Calculated properties

When calcium zirconate (CaZrO3) [No. 156] (-2% biaxial strain in the (0001) plane) is calculated with rigid-ion Morse (force field), the lowest optical phonon at the zone centre (negative if imaginary) is 175.5 cm⁻¹.
When MoSSe [No. 186] (-0.8% uniaxial strain along [1-100]) is calculated with DFT-LDA, the lowest optical phonon at the zone centre (negative if imaginary) is 31.83 cm⁻¹.
We ran CHGNet 0.3.0 (machine-learned potential) on Ti2InC [P63/mmc] (at 12 GPa) and found that its lowest optical phonon at the zone centre (negative if imaginary) is 50.75 cm⁻¹.
We ran MACE-MPA-0+D3(BJ) (machine-learned potential) on zincblende boron nitride (+2.4% uniaxial strain along [110]) and found that its lowest optical phonon at the zone centre (negative if imaginary) is 940.0 cm⁻¹.
When RuCo8Ni [No. 156] is calculated with PET-OMat-S (machine-learned potential), the lowest optical phonon at the zone centre (negative if imaginary) is 46.20 cm⁻¹.
When YScAl2N4 [No. 166] is calculated with PET-OMAD-S+D3(BJ) (machine-learned potential), the lowest optical phonon at the zone centre (negative if imaginary) is 114.2 cm⁻¹.
We ran Stillinger-Weber (force field) on Cd2STe [No. 156] and found that its lowest optical phonon at the zone centre (negative if imaginary) is 72.11 cm⁻¹.
We ran Stillinger-Weber (force field) on Hg5S2Se2Te [No. 44] and found that its lowest optical phonon at the zone centre (negative if imaginary) is 37.83 cm⁻¹.